Formula; Symmetry; Method; Enthalpy of formation [eV/atom]
rhombohedral Ba4Mo2TcO12; No. 166; r²SCAN+U; -2.57